{"compound": "inverse Heusler Mn2FeAl", "space_group": "F-43m, No. 216", "method": "HISS", "density of states within about 0.2 eV of the Fermi level [states/eV per atom]": 0.511, "spin polarisation near the Fermi level [%]": -56.28, "largest spin moment on one atom [μB]": 3.795}
{"compound": "Pd2AuAg2In2", "space_group": "C2/m", "system": "(100) surface, 13.7 Å film", "method": "DFT (PBEsol)", "density of states within about 0.2 eV of the Fermi level [states/eV per atom]": 0.349}
{"compound": "CaAg2TeSe4", "space_group": "Imma, No. 74", "system": "(110) slab, 14.1-Å-thick slab", "method": "SG4", "density of states within about 0.2 eV of the Fermi level [states/eV per atom]": 0.182}
{"compound": "PdNi5", "space_group": "P-3m1, No. 164", "system": "(10-10) slab, 11.0-Å-thick slab", "method": "HSE06 hybrid DFT", "density of states within about 0.2 eV of the Fermi level [states/eV per atom]": 0.259, "spin polarisation near the Fermi level [%]": -15.69, "largest spin moment on one atom [μB]": 1.241}
{"compound": "PtGaGe", "space_group": "F-43m, No. 216", "method": "HSE12s+SOC", "density of states within about 0.2 eV of the Fermi level [states/eV per atom]": 0.270, "mean Fermi velocity [10⁵ m/s]": 10.57}
{"compound": "Sc5BiSe4", "space_group": "Immm, No. 71", "system": "(001) slab, 9.7-Å-thick slab", "method": "r2SCAN+SOC", "density of states within about 0.2 eV of the Fermi level [states/eV per atom]": 0.666}
{"compound": "LaBi3", "space_group": "I4/mmm, No. 139", "method": "HSE06 hybrid DFT", "density of states within about 0.2 eV of the Fermi level [states/eV per atom]": 0.600, "mean Fermi velocity [10⁵ m/s]": 7.966}
{"compound": "Ca3Mg2Al", "system": "thin film exposing the (110) face, thickness ≈ 11 Å", "method": "DFT (PBEsol)", "density of states within about 0.2 eV of the Fermi level [states/eV per atom]": 0.847}
{"compound": "Hf5Mn4Ru", "space_group": "P4/mmm", "system": "(110) surface, 8.9 Å film", "method": "HSE06 hybrid DFT", "density of states within about 0.2 eV of the Fermi level [states/eV per atom]": 0.628, "spin polarisation near the Fermi level [%]": -16.53, "largest spin moment on one atom [μB]": 3.956}
{"compound": "YNiAu", "space_group": "P21/c", "system": "(001) surface, 10.3 Å film", "method": "r2SCAN meta-GGA", "density of states within about 0.2 eV of the Fermi level [states/eV per atom]": 0.633}
{"compound": "SrCa2Zn2", "system": "(100) film, about 9 Å thick (on the ordered crystal's own axes), with Mg for the outermost Ca", "method": "DFT (PBEsol)", "remark": "doubtful", "density of states within about 0.2 eV of the Fermi level [states/eV per atom]": 0.757}
{"compound": "CaLa", "system": "thin film exposing the (110) face, film thickness ~10 Å, {100}-oriented with respect to the parent cubic axes, Li in place of the outermost Ca", "method": "DFT (PBEsol)", "density of states within about 0.2 eV of the Fermi level [states/eV per atom]": 1.381}
{"compound": "Ni2Au3CuSn6", "space_group": "P-31m", "system": "(11-20) surface, 3.6 Å film", "method": "vdW-DF-cx", "density of states within about 0.2 eV of the Fermi level [states/eV per atom]": 0.649}
{"compound": "CaLaCo4Ge4", "space_group": "P4/mmm, No. 123", "method": "r2SCAN meta-GGA", "density of states within about 0.2 eV of the Fermi level [states/eV per atom]": 0.600}
{"compound": "SrHg3", "space_group": "P6_3/mmc, No. 194", "system": "(0001) slab, 5.1-Å-thick slab", "method": "DFT (PBEsol)", "density of states within about 0.2 eV of the Fermi level [states/eV per atom]": 0.779}
{"compound": "Y2IrNiAl", "space_group": "Imm2, No. 44", "system": "(100) slab, 8.3-Å-thick slab", "method": "DFT (PBEsol)", "density of states within about 0.2 eV of the Fermi level [states/eV per atom]": 0.838}